We ran HSE06 on ZnAlAsS (R3m, No. 160) and found that its unit-cell parameter a is 3.945 Å, its c-axis length is 19.14 Å, its mass per unit volume is 3.849 g/cm3, its average nearest-neighbour interatomic distance is 2.363 Å and its minimum interatomic distance is 2.306 Å.

When a substitutional Cl impurity at the S site (Cl<sub>S</sub>) in Sc<sub>2</sub>S (P6<sub>3</sub>mc, No. 186) (substituted fraction x = 1/8) is calculated with r²SCAN, the unit-cell parameter a is 3.529 Å, the c-axis length is 11.51 Å, the average of the 6 shortest interatomic distances from the doping site is 2.642 Å and the ΔV<sub>atom</sub>/V<sub>atom</sub> is -0.014 %.

When a substitutional Mo impurity at the vanadium site (Mo<sub>V</sub>) in VAgGa (P4/nmm, No. 129) (substituted fraction x = 1/8) is calculated with r²SCAN, the unit-cell parameter a is 3.131 Å, the c-axis length is 9.347 Å, the average of the 9 shortest interatomic distances from the doping site is 2.623 Å and the ΔV<sub>atom</sub>/V<sub>atom</sub> is 0.825 %.

We ran r²SCAN on K<sub>2</sub>P<sub>2</sub>O<sub>5</sub>F<sub>2</sub> (C2/c, No. 15) and found that its unit-cell parameter a is 12.63 Å, its lattice constant b is 7.541 Å and its c-axis length is 7.240 Å.

When a substitutional C impurity at the Se site (C<sub>Se</sub>) (3-fold site) in paraguanajuatite (Bi<sub>2</sub>Se<sub>3</sub>) (with 8.33% carbon) is calculated with r2SCAN+D3(BJ), the unit-cell parameter a is 4.093 Å, the c-axis length is 28.96 Å, the average of the 3 shortest interatomic distances from the doping site is 2.340 Å and the ΔV<sub>atom</sub>/V<sub>atom</sub> is -3.416 %.

When Se substituting for Cl (site 2 of 2) in NiCl2 (P63mc) (1 in 16) is calculated with r2SCAN+rVV10, the unit-cell parameter a is 3.444 Å, the c-axis length is 11.53 Å, the average of the 3 shortest interatomic distances from the doping site is 2.404 Å and the ΔV<sub>atom</sub>/V<sub>atom</sub> is 0.509 %.

When YAgS2 (P-421m) is calculated with HSE06, the unit-cell parameter a is 6.546 Å, the c-axis length is 4.093 Å, the mass per unit volume is 4.940 g/cm3, the average nearest-neighbour interatomic distance is 2.635 Å and the minimum interatomic distance is 2.596 Å.

We ran r²SCAN on a substitutional Mo impurity at the vanadium site (Mo<sub>V</sub>) in NbVP (P31m, No. 157) (substituted fraction x = 1/9) and found that its unit-cell parameter a is 6.598 Å, its c-axis length is 3.343 Å, its average of the 12 shortest interatomic distances from the doping site is 2.742 Å and its ΔV<sub>atom</sub>/V<sub>atom</sub> is 0.779 %.

When In<sub>4</sub>Ga<sub>2</sub>P<sub>3</sub>As<sub>3</sub> (Pm, No. 6) is calculated with r²SCAN, the unit-cell parameter a is 7.178 Å, the lattice constant b is 4.137 Å and the c-axis length is 10.16 Å.

When a substitutional Se impurity at the F site (Se<sub>F</sub>) in BaZnCO<sub>3</sub>F<sub>2</sub> (P6<sub>3</sub>/m, No. 176) (substituted fraction x = 1/12) is calculated with r²SCAN, the unit-cell parameter a is 4.899 Å, the c-axis length is 10.08 Å, the average distance from the dopant site to its nearest neighbor is 2.370 Å and the ΔV<sub>atom</sub>/V<sub>atom</sub> is 4.691 %.

We ran r²SCAN on a substitutional Ga impurity at the Co site (Ga<sub>Co</sub>) (site 1 of 2) in Co<sub>3</sub>Se<sub>4</sub>O<sub>10</sub>Cl<sub>2</sub> (C2/m, No. 12) (substituted fraction x = 1/6) and found that its unit-cell parameter a is 7.205 Å, its lattice constant b is 13.85 Å, its c-axis length is 5.842 Å, its average of the 4 shortest interatomic distances from the doping site is 2.011 Å and its ΔV<sub>atom</sub>/V<sub>atom</sub> is -1.349 %.

When Cr substituting for Mn in MnIr2Ga (Fm-3m) (1 in 8) is calculated with r²SCAN, the unit-cell parameter a is 6.046 Å, the average of the 8 shortest interatomic distances from the doping site is 2.585 Å and the ΔV<sub>atom</sub>/V<sub>atom</sub> is 0.038 %.